polar Pca2₁ phase of Hf<sub>0.5</sub>Zr<sub>0.5</sub>O<sub>2</sub> with 3.12 cat.% Ca and 3.12 cat.% W, stress-free, one quasi-random Hf15Zr15CaWO64 cell, uniform polarization reversal through the tetragonal structure by r2SCAN+rVV10 => mean anion–cation relative displacement 0.569 Å, effective charge per anion over the polarisation reversal path -1.96 e
added Li atom in a-HfSiO<sub>4</sub>, charge +1, mean over cells by DFT (r2SCAN) (remark: not checked against measurements; a learned potential made the glass) => barrier for 10 Å migration out of its deepest site 1.01 eV
amorphous In-Ga-Zn oxide (In:Ga:Zn = 1:3:2), O atom (neighbours Ga at 1.86 Å (which has 4 O), Ga at 2.04 Å (5 O), Zn at 2.14 Å (5 O), In at 2.41 Å (6 O); 2.33 Å from the defect) at an O vacancy (charge +2; the missing O was bonded to 2 Ga and 1 Zn; nearest metals Ga at 2.0 Å, Zn at 2.2 Å, Ga at 2.2 Å, Ga at 2.9 Å and Ga at 2.9 Å), 1 eV broadening, energy scale calibrated to ZnO's measured peak by r2SCAN with a full core hole (remark: not checked against measurements; a learned potential made the glass) => absolute height of the 1st of 2 peaks in the oxygen K-edge absorption spectrum 1.25 Mb, O K-edge XAS intensity at the top of peak 2 of 2 (as a cross section) 0.72 Mb
indium zinc oxide (amorphous, 1 In per 2 Zn), In atom (bonded to 6 O at 2.11 to 2.29 Å), defect-free, quenched sample 6 by r2SCAN with semicore states (remark: such values missed their lab check, which had only other elements; a learned potential made the glass) => ¹¹⁵In NMR quadrupolar coupling parameter C_Q -149 MHz
Si(100)-(2×1), with one H on each dimer atom, reaction Si-H* + BEt3 → Si-BEt2* + C2H6 (ligand exchange on a hydrogen-ended surface), 1.18 nm² cell by r2SCAN+rVV10 => final-state B–Si bond length (new bond) 2.03 Å
a single Mo adatom at an A step (with a square microfacet) of fcc Co(111) by RPBE (remark: the same calculation in r2SCAN+rVV10 missed its lab check on barriers; the adatom is metastable, as it's lower once it enters or rearranges the surface; functionals disagree on its spin) => upper-terrace surface diffusion activation energy, hop mechanism 0.322 eV, E<sub>d</sub> for hopping along the lower side of the step edge 0.243 eV, activation energy for hopping down over the step edge, starting at the upper edge 0.799 eV, additional step-edge barrier for hopping down, taken as descent saddle energy minus terrace saddle energy 0.781 eV, E<sub>ex</sub> for descent of the step (from the upper edge) 0.167 eV, Ehrlich–Schwoebel barrier for exchange (step-descent saddle energy minus terrace saddle energy) 0.150 eV
CH<sub>3</sub> on Al/Ni-terminated NiAl(110) with preadsorbed Cp (3.7 nm⁻²), 1.64 nm² cell by rev-vdW-DF2 => shortest interfacial C–Al bond, adsorbate C to surface Al 2.06 Å, C–H bond distance in the adsorbate 1.10 Å
hafnon (HfSiO<sub>4</sub>), F<sub>O</sub>–Ti<sub>Hf</sub> center, in its lowest form at each charge by hybrid DFT (HSE06) (remark: the supercell may bias an open shell's anisotropy; not checked against measurements) => slope of defect formation energy vs. (001) biaxial tensile strain, charge state -1, Fermi level at VBM -126 meV/%, lowest slope of formation energy vs. tensile strain among defect orientations, uniaxial stress along [100], charge -1, Fermi level at the valence band maximum -94 meV/%, maximum strain derivative of the defect formation energy over orientations, uniaxial tension along [100], charge state -1, Fermi level at the VBM -25 meV/%